First-principles data

InAlP2 (P-4m2) with Si on 12.5% of the In sites (1.4×10²¹ cm⁻³), ordered alloy, periodic array of neutral dopants, at the undoped r2SCAN lattice, no spin-orbit coupling
functional: HSE06 on r2SCAN geometries
remark: not checked against measurements
number of free electrons per dopant atom: 1
theoretical intrinsic band gap of the host material: 2.266 eV

M-phase (P21/c) Hf0.5Zr0.5O2 (001) film with 6 layers of metal ions and vacuum on both sides, Hf and Zr in alternate planes, 2×1 cell, bare, doped with 1 Ca for Hf and 1 O vacancy per 53 Å² cell, dopants in the middle layers
functional: one-shot HSE06 on r2SCAN+rVV10 orbitals and geometries
remark: not checked against measurements
dopant solution energy per Ca atom, rock-salt CaO consumed and monoclinic HfO2 released: 1.141 eV per Ca

a-In–Ga–Zn–O with cation ratio In:Ga:Zn = 2:3:1, O atom (bonded to 2 In and 1 Ga; 3.60 Å from the defect) at an O vacancy holding two H (charge 0; as two H on metals; the missing O was bonded to 2 In and 1 Ga; nearest metals Ga at 1.8 Å, In at 2.1 Å, In at 2.5 Å, Ga at 3.0 Å and Zn at 3.0 Å)
functional: r²SCAN
remark: such values missed their lab check; a learned potential made the glass
NQCC C_Q for ¹⁷O: 5.15 MHz
asymmetry parameter η of the electric field gradient tensor: 0.21

W(NtBu)2(NMe2)2 adsorbed on amorphous Al2O3 with 7.2 F per nm², coverage 0.45 per nm², intact
functional: HSE06-D3//r2SCAN+rVV10
remark: not checked against measurements; one small patch, and a learned potential made the glass; the surface is metastable, as it has a lower form
E_ad (negative values indicate attraction to the surface): -2.26 eV

wurtzite AlN (P63mc), C on N's site next to Y on Al's site, charge 0, spin 1/2, about C3v symmetry, nucleus: Y with 4 N at 2.16 to 2.98 Å and 1 C at 2.22 Å, part of the defect, 2.22 Å from the atom with the most spin
functional: r2SCAN on HSE06 geometries
remark: the isotropic part lacks core polarization
isotropic hyperfine constant a of yttrium-89: -136 MHz
axial component b of the ⁸⁹Y hyperfine tensor (where A∥ = a + 2b): -12.4 MHz

monoclinic gallia, hydrogen in an interstitial position adjacent to titanium on the gallium site, charge +1, spin 1/2, on the Ga site with 6 O at a mean 2.00 Å, about C1 symmetry, nucleus: H with 1 O at 0.98 Å, part of the defect, 2.86 Å from the atom with the most spin
functional: DD-PBE0 on HSE06 geometries
¹H Fermi contact coupling: 0.58 MHz
¹H dipolar hyperfine coupling T (A∥ = a_iso + 2T): 3.25 MHz
N↑ − N↓ in the atom's Voronoi cell: 0.001 electrons

3-atom Fe cluster on the bare InP(110) surface, lowest form found, including any reaction with the surface
functional: r2SCAN+rVV10
remark: an atom lies within the surface; it reacts with the surface, and a lower structure may well be missing
shortest Fe-Fe internuclear distance in the cluster: 2.62 angstrom
min. distance to a surface phosphorus atom: 2.27 angstrom
Σq_Bader over the cluster atoms: 1.85 e
Σm_Hirshfeld over the cluster atoms (spin only): 3.0 μ_B
cluster–support adhesion energy, E_adh (gas-phase cluster fixed in the adsorbed geometry as reference, positive for binding): 9.10 eV

polar o-HfO2 with 12.5% of the cations replaced by Ti, (001) film at 0% biaxial strain, one quasi-random Hf28Ti4O64 cell, uniform polarization reversal through the tetragonal structure
functional: HSE06 on r2SCAN+rVV10 geometries
remark: not checked against measurements
polarization reversal barrier: 51.7 meV per formula unit

rhodium monosilicide (RhSi) (Pnma), beryllium on the rhodium site, rich limits set by the pure elements or spontaneous vacancies, ignoring other compounds
functional: RPBE on r2SCAN geometries
remark: not checked against measurements
solution energy of Be under Rh-rich conditions, relative to bulk Be: 2.10 eV
solution energy of Be under Si-rich conditions, relative to bulk Be: 0.52 eV

h-BN (P63/mmc), B on N's site next to N on B's site, at the measured lattice, charge -1, spin 1/2, about C1 symmetry, nucleus: B with 3 N at 1.46 to 1.49 Å, 4.88 Å from the atom with the most spin
functional: HSE
remark: this charge is never the stable one; in a test radical the isotropic part was over 25% off the all-electron value
isotropic ¹¹B hyperfine coupling constant: 3.26 MHz
¹¹B anisotropic hyperfine constant b (A∥ = a + 2b): 2.13 MHz

S at the Σ5 (310)[001] symmetric tilt grain boundary in bcc W, interstitial, 6.3 solute atoms per nm²
functional: PBEsol+SOC + Landauer transport
remark: the same calculation in r2SCAN missed its lab check on pure metals' clean boundaries; the solute changed the boundary's structure; may not be converged
change in specific resistance relative to the clean grain boundary: 1.04 fΩ m²
area-normalized resistance: 2.28 fΩ m²
1 − T̄ (T̄ = mean electron transmission probability): 64.8 %
Landauer conductance divided by cross-sectional area: 0.2842 ×10¹⁵ S/m²

copper (Cu) (Fm-3m), foreign Mg atom on the (111) crystal face, unreconstructed, with the B step (close-packed, with a triangular microfacet), on the vicinal (332) surface with terraces 11.7 Å wide, one Mg per 7.6 Å of step, with Mg in place of a top-layer Cu atom at the step's foot
functional: GGA-PBEsol
Δz above the unrelaxed step-edge atoms: -1.91 angstrom
in-plane offset Δx from the unrelaxed step edge in the step-down direction: 0.86 angstrom
minimum Mg-Cu distance: 2.54 angstrom